Calculated properties

| Compound | Method | Remark | 0 K thermochemical threshold energy [eV] |
|---|---|---|---|
| gas-phase dissociative ionization e⁻ + HfCl3(NMe2) → HfCl2(NMe2) + Cl⁺ + 2 e⁻ | CCSD(T)//ωB97X-D3(BJ) | not checked against measurements | 18.17 |
| the gas-phase dissociative ionization e⁻ + RhI(CO)3 → Rh(CO)3⁺ + I + 2 e⁻ | PBE0-D3(BJ)//ωB97X-D3(BJ) | not checked against measurements | 10.24 |
| gas-phase dissociative electron attachment e⁻ + B(allyl)Cl2 → B(allyl)Cl + Cl⁻ | ωB97M-V//ωB97X-D3(BJ) | not checked against measurements | 0.95 |
| gas-phase dissociative ionization e⁻ + ZnMeEt → ZnEt + CH3⁺ + 2 e⁻ | PBE0-D3(BJ)//ωB97X-D3(BJ) | not checked against measurements | 12.96 |